Calculated properties

thermal atomic layer deposition of Ru on Ru(10-15) from Ru(dmbd)(CO)3 and O3, with the metal precursor dosed first, doses: 10 Pa for 2 s then 100 Pa for 10 s, with 5 s purges, dmbd: 2,3-dimethylbutadiene by a mean-field microkinetic model on optB88-vdW//rev-vdW-DF2 (worse than guessing on published processes) (remark: this model missed its lab check; every site acts as a step edge in the model; the precursor already loosens a ligand as it lands; the model has no sink for the precursor's carbon, so any that stays limits growth; saturation is unsure, as dense layers rebuild the surface; the window has gaps) -> lowest temperature of the ALD window (scanned from 50 to 400 °C) 125 °C
thermal ALD of Ir on Ir(100) from Ir(CH2CHCH2)3, then O3, doses: 10 Pa for 2 s then 100 Pa for 10 s, with 5 s purges by a mean-field microkinetic model on r2SCAN+rVV10//rev-vdW-DF2 (worse than guessing on published processes) (remark: this model missed its lab check; the model has no sink for the precursor's carbon, so any that stays limits growth) -> lowest temperature of the ALD window (scanned from 50 to 400 °C) 175 °C